[HSE06, as a correction to r2SCAN+rVV10] TlNbO3 (space group P21/c), (100) surface, against: water: ionization potential from the HSE06 hybrid functional = 5.33 eV, E_vac − EC (HSE06) = 2.10 eV
[r2SCAN meta-GGA] monoclinic gallium vanadate (GaVO4) (space group C2/m, no. 12): energy above the convex hull of competing phases = 30 meV atom⁻¹
[HSE06 hybrid DFT] tetragonal TaAg3O4 (space group P4122, no. 91): calculated minimum vertical gap between the valence and conduction bands = 2.50 eV, calculated band gap including spin-orbit coupling = 2.17 eV
[r2SCAN meta-GGA] orthorhombic ordered Zr2W0.5Mo0.5CN (space group Pmma, no. 51): bulk modulus B = 252 GPa
[r2SCAN meta-GGA] (11-1)-oriented triclinic RuZr6O surface (space group P-1, no. 2): surface formation energy = 1.8 J m-2
[r2SCAN meta-GGA] BaSrCa5Bi2SiO6 (space group Cm): atomic volume = 20 Å³ per atom
[r2SCAN meta-GGA] rhombohedral cadmium hafnate (CdHfO3) (space group R3c, no. 161): total magnetic moment per atom = 0.0 Bohr magnetons per atom
[r2SCAN+rVV10, against HSE06's band edges] CdIn2O2Br4 (space group P21/c), Zn on In's site: dopant acceptor level above the VBM = 1.48 eV, trap depth of the deepest defect level, relative to the nearest band edge = 1.48 eV
[HSE06 hybrid DFT] cubic K12SiTe3F10 (space group Im-3m, no. 229): calculated minimum vertical gap between the valence and conduction bands = 3.46 eV, calculated band gap including spin-orbit coupling = 3.25 eV, D_calc = 2.91 g/cc, energy above the convex hull of competing phases = 12 meV atom⁻¹
[r2SCAN+U+rVV10] Cu2O3 (space group Fdd2), (001) surface (remark: may be polar): surface formation energy = 1.1 J m-2
[r2SCAN+rVV10] MgAl3C2N (space group P63/mmc): bulk modulus B = 161 GPa
[r2SCAN meta-GGA] Na2Zr9O6N6 (space group C2/m): bulk modulus B = 127 GPa
[r2SCAN meta-GGA] Zr2WRe3 (space group R-3m), (10-11) surface: surface formation energy = 3.0 J m-2
[r2SCAN meta-GGA] Fe2PdCu (space group P4mm), (110) surface: surface formation energy = 1.8 J m-2
[r2SCAN meta-GGA] BiAu3O6 (space group R3m): total magnetic moment per atom = 0.0 Bohr magnetons per atom
[r2SCAN+D4] monoclinic tantalum triselenide (TaSe3) (space group P21/m, no. 11), (001) face: surface formation energy = 0.2 J m-2
[r2SCAN meta-GGA] Sm2BiSb (space group P63/mmc), (10-10) surface: work function φ = 4.1 eV
[HSE06 hybrid DFT] ZnAl2SiN4 (space group Pmn21): calculated band-gap energy = 5.2 eV
[r2SCAN meta-GGA] (011)-oriented orthorhombic ZnNi2La2 surface (space group Immm, no. 71), without spin polarization: surface formation energy = 0.8 J m-2
[r2SCAN meta-GGA] La2PdGa (space group Pmmn): total magnetic moment per atom = 0.0 Bohr magnetons per atom
[r2SCAN meta-GGA] hexagonal Pd3Ni3Ti2 (space group P63/mmc, no. 194), neutral Ni vacancy: ΔM_tot per vacancy = 0.00 Bohr magnetons
[r2SCAN+rVV10] CsNb3O6 (space group R-3c): total magnetic moment per atom = 0.0 Bohr magnetons per atom
[r2SCAN+D4] rhombohedral Sc2ZrC2Bi2 (space group R-3m, no. 166): ΔEf = -0.7 eV per atom
[band alignment (HSE06, as a correction to r2SCAN)] Lu4Sc4GaAl7O24 (space group P-1), (110) surface: E_CBM − E_CBM(InP) at the HSE06 level = 2.91 eV, Ev(InP) − Ev at the HSE06 level = 2.54 eV, HSE06 limiting barrier height from InP at the most stable surface = 2.54 eV